Calculated properties

Task: estimate the HISS result for manganese monoselenide (P6_3/mmc) (↑↑ spin arrangement).
Answer: maximum local spin moment 4.462 Bohr magnetons

Q: What does TASK give for Pb2HgSnS4 (Pmm2)?
A: The theoretical bandgap is 0.00 eV.

Q: What does DFT (r2SCAN) give for In4CuO7 (C2/m) (at 4 GPa)?
A: The electronic density of states near the Fermi level (within about 0.4 eV) is 0.076 states/eV per atom.

Task: estimate the hybrid DFT (HSE06) result for Sr4PdAu3 (Pmm2) (+1.5% axial strain in the [001] direction) (remark: doubtful).
Answer: electronic density of states near the Fermi level (within about 0.2 eV) 0.389 states/eV per atom

Task: estimate the r2SCAN+SOC result for Sc3BiN (Pm-3m).
Answer: electronic density of states near the Fermi level (within about 0.2 eV) 0.794 states/eV per atom

Task: estimate the DFT (PBEsol) result for TaN (P-62m).
Answer: electronic density of states near the Fermi level (within about 0.2 eV) 0.098 states/eV per atom

Task: estimate the r2SCAN+rVV10 result for SiBi4Se7 (P-3m1) ((0001) in-plane biaxial strain of -1.5%).
Answer: lattice strain perpendicular to the (0001) planes 1.499 %

Q: What does DFT (PBEsol) give for Ni12SnSi3 (P4/mmm)?
A: The bulk elastic modulus is 225 GPa.

Task: estimate the GLLB-SC result for Ba3SSe2 (Immm) (+4.5% shear strain between [001] and [100]).
Answer: direction-averaged hole mass mh (harmonic mean) 0.614 m0

Task: estimate the DFT (r2SCAN) result for CsRb2ReO4 (I-42m).
Answer: ΔHf -1.81 eV per atom

Q: What does r2SCAN+rVV10 give for Sn3S2Te4 (P3m1)?
A: The theoretical bandgap is 0.00 eV.

Task: estimate the MACE-MPA-0+D3(BJ) (machine-learned potential) result for Mg2Mn2S3Te (R3m).
Answer: elastic stiffness constant C44 7.14 GPa, ν (Hill average) 0.395, longitudinal wave speed cL in a polycrystal 4.133 km/s, polycrystalline shear wave velocity 1.724 km/s and Debye temperature (elastic) 200.9 K

Task: estimate the PET-OMat-S (machine-learned potential) result for Ta4Mn3 (I4/mmm).
Answer: bulk elastic modulus 225 GPa

Task: estimate the DFT (r2SCAN) result for Cr4Fe (I4/m).
Answer: net magnetization 0.47 Bohr magnetons per atom

Task: estimate the MS2 result for Ga2BP2As (I-4m2) (remark: doubtful: it includes the strain energy of another functional's geometry).
Answer: ΔHf -0.19 eV per atom

Task: estimate the rVV10 result for C2H6Br5SeTa (Cmc21).
Answer: ΔHf -0.60 eV per atom

Q: What does MS-PBEl give for Ga4NAs2Sb (R3m) (on the lattice of In4NAs2Sb)?
A: The electronic density of states near the Fermi level (within about 0.2 eV) is 0.133 states/eV per atom.

Q: What does rev-vdW-DF2 give for LuMn2Sn2 (I4/mmm) (remark: not the ground state)?
A: The electronic density of states near the Fermi level (within about 0.2 eV) is 1.079 states/eV per atom and the maximum local spin moment is 2.972 Bohr magnetons.

Task: estimate the DFT (PBEsol) result for Ba2In (P-62m) (remark: without LO-TO splitting).
Answer: ω_max(Γ) 104 cm-1

Q: What does BEEF-vdW give for Gd3InO (Pm-3m)?
A: The net magnetization is 4.26 Bohr magnetons per atom.

Q: What does vdW-DF-cx give for LaCoRhPt3 (Imma) (remark: not the ground state; doubtful: it includes the strain energy of another functional's geometry)?
A: The ΔHf is -0.51 eV per atom.

Q: What does HSE12s give for GaSb2Se (C2/m)?
A: The theoretical minimum direct band gap is 0.896 eV.

Task: estimate the MVS result for Mn2SnSe4 (I-42m).
Answer: maximum local spin moment 4.253 Bohr magnetons

Q: What does DFT (r2SCAN) give for 33R-SiC (R3m) (at 4 GPa)?
A: The lattice parameter a is 3.060 Å, the c lattice constant is 82.59 Å, the density ρ is 3.280 g/cm3, the ⟨dNN⟩ is 1.874 Å, the distance from carbon to the closest atom in its first coordination shell is 1.873 Å and the longest center-to-vertex distance in the C coordination polyhedron is 1.882 Å.
Experiment gives SiC (33R, R3m) at ambient pressure a = 3.073, c = 82.94 Å. Experiment gives SiC (moissanite (hexagonal), P63mc) at ambient pressure a density of 3.2 g/cm³.

Q: What does HSE06+D3 give for C20H16Br2 (P-1) ((001) in-plane biaxial strain of -1.5%)?
A: The me* is 1.62 m0.

Q: What does PBE0 give for Y3GaSe4S2 (P1)?
A: The theoretical minimum direct band gap is 3.219 eV.

Task: estimate the DFT (r2SCAN) result for HgInPS (R3m).
Answer: elastic stiffness constant C33 117.0 GPa, elastic stiffness constant C44 22.45 GPa, ν (Hill average) 0.321, longitudinal wave speed cL in a polycrystal 3.979 km/s, polycrystalline shear wave velocity 2.045 km/s and Debye temperature (elastic) 230.5 K

Task: estimate the BLYP result for MgSr (Pm-3m).
Answer: bulk elastic modulus 19 GPa

Q: What does WC give for half-Heusler ScAuSn (F-43m) (remark: doubtful: the gap is so narrow that the bands may be crossed or inverted)?
A: The theoretical minimum direct band gap is 1.272 eV.

Q: What does hybrid DFT (HSE06) give for Sr4Si3O10 (I4/mmm)?
A: The density ρ is 5.452 g/cm3, the ⟨dNN⟩ is 1.993 Å, the lattice parameter a is 3.672 Å, the c lattice constant is 26.86 Å and the average of the 6 shortest interatomic distances from the Si site is 1.828 Å.

Q: What does PBEsol+SOC give for NiMoO3 (R-3)?
A: The electronic density of states near the Fermi level (within about 0.2 eV) is 0.390 states/eV per atom, the maximum local spin moment is 1.094 Bohr magnetons and the largest orbital moment magnitude on any atom is 0.103 Bohr magnetons.

Q: What does DFT (r2SCAN) give for HfTi2P4 (Immm)?
A: The ΔHf is -0.96 eV per atom.